DFT results

harmonic transition-state theory on rev-vdW-DF2 run on reaction Ru(EtCp)2* + O* → Ru(EtCp)* + cyclo[C(CH2CH3)(O)CHCHCHCH]* on Ru(0001) precovered with 5.0 O per nm², surface cell area 1.59 nm² (remark: this method missed its lab check on clean surfaces' barriers; DFT didn't follow the whole path; may be too fast, as any rise to the separated fragments isn't counted) finished: log10 of the forward rate constant in s⁻¹ (200 °C, per site at unit coverages) = -10.7, log10 of the forward rate constant in s⁻¹ (300 °C, per site at unit coverages) = -6.6, log10 of the forward rate constant in s⁻¹ (400 °C, per site at unit coverages) = -3.8
harmonic transition-state theory on r2SCAN+rVV10//rev-vdW-DF2 run on splitting of CCCCO* into co-products CCC* and CO* on the (110) face of molybdenum (remark: the same calculation in rev-vdW-DF2 missed its lab check on barriers) finished: log10 of the forward rate constant in s⁻¹ (200 °C) = 6.3, log10 of the forward rate constant in s⁻¹ (300 °C) = 7.6, log10 of the forward rate constant in s⁻¹ (400 °C) = 8.5, log10 of the backward rate constant in s⁻¹ (300 °C, per site at unit coverages) = 2.3